First-principles data

crystal & system & method & remark & reaction energy per molecule (from the uncoated surface and the gas, negative if favourable) [eV] \\
\hline
clean copper (111) surface & ordered monolayer of the amine C6H7N (R-NH2 → RNH2*, R = phenyl), molecules packed at 3.64 per nm², 1 to a cell & optB88-vdW on rev-vdW-DF2 geometries & not checked against measurements & -1.01 \\